Calculated properties

formula & symmetry & method & result \\
\hline
GaNpBr$_{4}$ & Imma & r2SCAN+rVV10 & electron effective mass along the a axis 7.9 m_0 \\
SrBe$_{2}$F$_{6}$ & C2/c & DFT-r2SCAN & electron effective mass m$_{e}$* at 20° from the (001) normal 0.52 m_0; electron effective mass along the b axis 0.61 m_0; electron effective mass along a direction 5° from [10−1] 0.62 m_0 \\
Ni$_{3}$Mn$_{3}$Te$_{2}$O$_{16}$ & Cm & r2SCAN+U & electron effective mass along the b axis 1.1 m_0; electron effective mass along the a axis 6.1 m_0 \\
MgSiS3 & P21/m & r2SCAN+rVV10 & electron effective mass along the b axis 0.17 m_0; electron effective mass along a direction 5° from [10−1] 4.9 m_0; electron effective mass along a direction 25° from [101] 12 m_0 \\